Simulation summary

At the DFT (PBE) level, Ni2PAs [Amm2] (Amm2 order with 61% unlike pairs) shows an average volume per atom of 13.7 Å^3/atom.
At the revPBE level, wurtzite ZnS shows an energy relative to the P3m1 phase of 1.88 meV per atom.